DFT results

Compound & Symmetry & System & Method & Height above the unrelaxed terrace [Å] & Shortest Ga-Mo distance [Å] \\
\hline
Mo & #229 & solute Ga on the (110) surface, unreconstructed vicinal (5 4 -1) surface, steps along [1-11], terrace width 11.5 Å, one Ga per 8.1 Å of step length, Ga substituting for a surface-layer Mo atom in the middle of the terrace & PBEsol & 0.17 & 2.75 \\